Calculations on the reaction HfCp(NMe2)3 → C11H22HfN3* + H* (by C-H scission; HfCp(NMe2)3 = (cyclopentadienyl)tris(dimethylamido)hafnium) at a full inhibitor layer of pivalic acid (bound by tBuCOOH → C5H9O2* + ½ H2; 3.4 per nm²) on clean copper (111) surface (1.48 nm² cell, gas at 10 Pa) with transition-state theory on rev-vdW-DF2//r2SCAN+rVV10 (remark: not checked against measurements; an unconfirmed saddle; the inhibitors move aside, over an unknown barrier; with estimated vibrations) yield an Arrhenius activation energy referenced to the adsorbed state at 250 °C of 1.65 eV, a lg(k/s⁻¹) for the reaction starting from the adsorbed state, 250 °C of -3.1 and a log10 of the reaction probability at 250 °C of -17.8.

With transition-state theory on HSE06-D3(BJ)//r2SCAN+rVV10, we obtain for the reaction [C5H7O2]* + Hf(MeCp)2Me2 → Me* + [C5H7O2]Hf(MeCp)2Me (Hf(MeCp)2Me2 = dimethylbis(methylcyclopentadienyl)hafnium) at a full inhibitor layer of acetylacetone (enol) (bound by Hacac + NH2* → C5H7O2* + NH3; 3.4 per nm²) on a-Si3N4 with 4.3 NH2/nm² and 4.3 NH/nm² (1.16 nm² cell, gas at 10 Pa) (remark: not checked against measurements; from a constrained structure, not a true saddle; its edge-sharing tetrahedra may be unusually reactive; one patch of a glass that a learned potential made; the slab has a lower form; with estimated vibrations) an Arrhenius activation energy referenced to the adsorbed state at 250 °C of 4.41 eV, a lg(k/s⁻¹) for the reaction starting from the adsorbed state, 250 °C of -31.2 and a log10 of the reaction probability at 250 °C of -43.0.

With transition-state theory on optB88-vdW//r2SCAN+rVV10, we obtain for the reaction O-H* + MoO2Cl2 → O-MoO2Cl* + HCl at a full inhibitor layer of dichlorodimethylsilane (bound by SiMe2Cl2 + H* → SiC2H6Cl* + HCl; 2.8 per nm²), less one molecule per cell, on OH-terminated amorphous SiO2 (4.1 OH nm⁻²) (1.45 nm² cell, gas at 10 Pa) (remark: not checked against measurements; one patch of a glass that a learned potential made; the slab has a lower form; with estimated vibrations) an Arrhenius activation energy referenced to the adsorbed state at 400 °C of 0.91 eV, a lg(k/s⁻¹) for the reaction starting from the adsorbed state, 400 °C of 6.4, a lg(k_rev/s⁻¹), T = 400 °C of 9.3 and a log10 of the reaction probability at 400 °C of -5.5.

Calculations on the reaction ZnEt2 → C4H9Zn* + H* (by C-H scission, on the surface's metal atoms; ZnEt2 = diethylzinc) on bare TiN(100) (1.16 nm² cell, gas at 10 Pa) with transition-state theory on optB88-vdW//r2SCAN+rVV10 (remark: r2SCAN+rVV10 missed its lab check on sticking probabilities) yield an Arrhenius activation energy referenced to the adsorbed state at 250 °C of 1.60 eV, a lg(k/s⁻¹) for the reaction starting from the adsorbed state, 250 °C of -2.8, a lg(k_rev/s⁻¹), T = 250 °C of 5.4 and a log10 of the reaction probability at 250 °C of -10.9.

With transition-state theory on optB88-vdW//r2SCAN+rVV10, we obtain for the reaction [C2H3O2]* + HfCl4 → Cl* + [C2H3O2]HfCl3* at a full inhibitor layer of acetic acid (bound by AcOH → C2H3O2* + ½ H2; 7.6 per nm²) on clean ruthenium (0001) surface (1.57 nm² cell, gas at 10 Pa) (remark: not checked against measurements; with estimated vibrations) an Arrhenius activation energy referenced to the adsorbed state at 250 °C of 1.55 eV, a lg(k/s⁻¹) for the reaction starting from the adsorbed state, 250 °C of -3.0 and a log10 of the reaction probability at 250 °C of -16.0.

With transition-state theory on rev-vdW-DF2//r2SCAN+rVV10, we obtain for the reaction [C4H9S]* + MoO2Cl2 → Cl* + [C4H9S]MoO2Cl at a full inhibitor layer of butanethiol (bound by BuSH + OH* → C4H9S* + H2O; 3.3 per nm²), less one molecule per cell, on OH-terminated amorphous HfO2 (6.7 OH nm⁻²) (1.19 nm² cell, gas at 10 Pa) (remark: not checked against measurements; from a constrained structure, not a true saddle; one patch of a glass that a learned potential made; the constraint may raise the top; with estimated vibrations) an Arrhenius activation energy referenced to the adsorbed state at 400 °C of 0.39 eV, a lg(k/s⁻¹) for the reaction starting from the adsorbed state, 400 °C of 10.3, a lg(k_rev/s⁻¹), T = 400 °C of 12.4 and a log10 of the reaction probability at 400 °C of -0.7.

Calculations on the reaction MoO2Cl2 → MoO2Cl* + Cl* at a full inhibitor layer of (dimethylamino)trimethylsilane (bound by SiMe3(NMe2) → SiC4H12N* + CH3*; 0.9 per nm²) on adsorbate-free amorphous Al2O3 (1.11 nm² cell, gas at 10 Pa) with transition-state theory on r2SCAN+rVV10 (remark: not checked against measurements; one patch of a glass that a learned potential made; with estimated vibrations) yield an Arrhenius activation energy referenced to the adsorbed state at 400 °C of 1.34 eV, a log10 of the attempt frequency for reaction from the adsorbed state in s⁻¹ at 400 °C of 13.2, a lg(k/s⁻¹) for the reaction starting from the adsorbed state, 400 °C of 3.2, a lg(k_rev/s⁻¹), T = 400 °C of 6.7 and a log10 of the one-way (forward) rate per site in s⁻¹ at 400 °C, with no reverse reaction of 1.2.

Calculations on the reaction O-H* + RuO4 → O-RuO3(OH)* on Cu2O(100) with 5.6 bridging OH per nm² (a model of copper's native oxide) (1.43 nm² cell, gas at 10 Pa) with transition-state theory on HSE06-D3(BJ)//r2SCAN+rVV10 (remark: r2SCAN+rVV10 missed its lab check on sticking probabilities; a lower path may exist; a structure isn't fully relaxed; an electron probably moves on adsorption; its electronic state is in doubt; the path was followed in a higher electronic state) yield an Arrhenius activation energy referenced to the adsorbed state at 250 °C of 0.76 eV, a lg(k/s⁻¹) for the reaction starting from the adsorbed state, 250 °C of 5.2 and a log10 of the one-way (forward) rate per site in s⁻¹ at 250 °C, with no reverse reaction of 4.2.